Calculated properties

AlGaO₃ (space group R3c) was studied in DFT (r2SCAN), where its formation energy from the elements equals -2.73 eV per atom.
Within DFT-PBEsol, VB₃ (space group C2/m) is found to have a formation energy from the elements of -0.57 eV per atom.
Within r2SCAN+D3(BJ), In₆PAs₃Sb₂ (space group P-4m2) (remark: doubtful: it includes the strain energy of another functional's geometry) is found to have a formation energy from the elements of -0.28 eV per atom.
NiVBaP₂ (space group I-4m2) was studied in TM (remark: doubtful: it includes the strain energy of another functional's geometry), where its formation energy from the elements equals -0.91 eV per atom.
Within DFT (LDA), TiNb2Ta2N5 (space group P3m1) (remark: doubtful: it includes the strain energy of another functional's geometry) is found to have a formation energy from the elements of -1.63 eV per atom.
Within hybrid DFT (HSE06), CdCu (space group Pnma) is found to have a formation energy from the elements of 0.01 eV per atom.
Cd₃BeSe₄ (space group I-42m) was studied in PET-MAD-S 1.6 (machine-learned potential), where its formation energy from the elements equals -0.80 eV per atom.
Sn₄O₅ (space group I4/m) was studied in MACE-MPA-0 (machine-learned potential), where its formation energy from the elements equals -1.19 eV per atom.
Within DFT-PBEsol, Au₂Y₂SO₃ (space group Pm) is found to have a formation energy from the elements of -1.94 eV per atom.
RhZnTlI₆ (space group P312) was studied in DFT (r2SCAN), where its formation energy from the elements equals -0.64 eV per atom.
Ca2PtO4 (space group Cmmm) was studied in WC (remark: doubtful: it includes the strain energy of another functional's geometry), where its formation energy from the elements equals -2.07 eV per atom.
ZnCd2Te3 (space group Cmc21) was studied in DFT-PBEsol, where its formation energy from the elements equals -0.38 eV per atom.
Within hybrid DFT (HSE06), VHf₄TaC₃ (space group P3m1) (remark: doubtful: it includes the strain energy of another functional's geometry) is found to have a formation energy from the elements of -0.62 eV per atom.
Within optB88-vdW, Zn₂CdBeS₄ (space group R3m) (remark: doubtful: it includes the strain energy of another functional's geometry) is found to have a formation energy from the elements of -0.91 eV per atom.
Within DFT (r2SCAN), Cd3HgSeTe3 (space group Amm2) is found to have a formation energy from the elements of -0.35 eV per atom.
V₂LuErO₈ (space group I-4) was studied in DFT-PBEsol, where its formation energy from the elements equals -2.98 eV per atom.
Within hybrid DFT (HSE06), Zn2TaN3 (space group Cmc21) is found to have a formation energy from the elements of -0.58 eV per atom.
Within DFT (r2SCAN), Ga₅P₂As₂Sb (space group Imm2) is found to have a formation energy from the elements of -0.40 eV per atom.
Within hybrid DFT (HSE06), GaAgZr₄ (space group I422) is found to have a formation energy from the elements of -0.21 eV per atom.
Within MS-PBEl, VCu₃S₂Te₂ (space group Cmm2) (remark: doubtful: it includes the strain energy of another functional's geometry) is found to have a formation energy from the elements of -0.39 eV per atom.
Within r2SCAN-L, AuPdLaCa (space group F-43m) is found to have a formation energy from the elements of -0.77 eV per atom.
Within hybrid DFT (HSE06), NbPdAl (space group I4mm) (remark: doubtful: it includes the strain energy of another functional's geometry) is found to have a formation energy from the elements of -0.70 eV per atom.
Within mBEEF, AlRuHf₄ (space group I422) is found to have a formation energy from the elements of -0.33 eV per atom.
Within DFT-PBEsol, KAg2 (space group Imma) is found to have a formation energy from the elements of 0.15 eV per atom.
InBa₂O₄ (space group I4/mmm) was studied in vdW-DF2, where its formation energy from the elements equals -2.36 eV per atom.
Within DFT (r2SCAN), TaNbMoNi (space group F-43m) is found to have a formation energy from the elements of -0.05 eV per atom.
Within r2SCAN-L, PdTiZr (space group P4/mmm) is found to have a formation energy from the elements of -0.41 eV per atom.
MoSnS₄ (space group Pm) was studied in LAK (remark: doubtful: it includes the strain energy of another functional's geometry), where its formation energy from the elements equals -0.36 eV per atom.
Within vdW-DF-C09, Pd3Cd2 (space group I4/mmm) (remark: doubtful: it includes the strain energy of another functional's geometry) is found to have a formation energy from the elements of -0.35 eV per atom.
GaZnZrCa (space group F-43m) was studied in TPSS, where its formation energy from the elements equals -0.21 eV per atom.
RuNO₂F₆ (space group Cmmm) was studied in optPBE-vdW, where its formation energy from the elements equals -1.39 eV per atom.
Ga₆Cu₂YLa (space group Amm2) was studied in r2SCAN+SOC, where its formation energy from the elements equals -0.57 eV per atom.